Calculated properties

formula; symmetry; theory; result
Bi2 Cl1 Nb1 O5; Cm; HSE06+D3; volume per atom 15 A^3/atom
La5 Na3 Sb6; R3; r2SCAN with spin-orbit coupling; "VB-edge spin splitting Δv from r2SCAN 6 meV; Rashba parameter at the VBM (r2SCAN) 0.22 eV Å; fraction of the valence-band-edge spin texture along a single axis (r2SCAN) 48 %; r²SCAN-calculated overall uniaxial share of spin polarisation at the valence band edge 44 %; CB-edge spin splitting Δc from r2SCAN 6 meV"